First-principles data

Sn2InI5 in I4/mcm, V_In[0], In-rich; DFT-r2SCAN; E_f 1.64 eV
Ag2Sr3 in R-3, V_Sr[0], Sr-rich; DFT-r2SCAN; E_f 0.85 eV
lanthanum tantalum oxynitride (LaTaON2) in P1, V_N[0], N-rich; DFT-r2SCAN; E_f 3.26 eV
Zr3SiN in Cmcm, V_N[0], N-rich; DFT-r2SCAN; E_f 4.52 eV
In2AgAsSe2 in I-4m2, V_Ag[0], Ag-rich; r2SCAN+rVV10; E_f 0.51 eV
orthorhombic palladium disulfide, V_Pd[0], Pd-rich; r2SCAN+rVV10; E_f 1.29 eV
Heusler InZrAu2, V_Zr[0], Zr-rich; DFT-PBEsol; E_f 1.57 eV
CrLiSi2O6 pyroxene in C2/c, V_Cr[0], Cr-rich; r2SCAN+U; E_f 9.54 eV
Sn2TiO6 in P42/mnm, V_O[0], O-rich; DFT-HSE06; E_f 4.09 eV
telluronevskite (Bi3TeSe2), V_Se[0], Se-rich; r2SCAN+rVV10; E_f 2.10 eV
Mg2NiNb2O8 in C2/c, neutral O vacancy, O-rich; DFT-r2SCAN; E_f 5.69 eV
ZnAg2SiTe4 in I-4, V_Ag[0], Ag-rich; r2SCAN+rVV10; E_f 0.30 eV